DFT results

Calculations on the recoil ejection of O from the surface of clean monoclinic HfO2(-111) surface (primary knock-on atom O, 0.46 Å deeper than the outermost atom, 3 O–Hf bonds to the slab, directed along the normal toward vacuum, 1.31 nm² cell, 0 K) with r2SCAN yield a mean length of its O-Hf bonds to the surface (before the kick) of 2.14 Å, a Bader charge on the kicked O atom before the kick of -1.31 e and a mean partial charge from Bader analysis on the hafnium attached to it before momentum transfer of 2.60 e.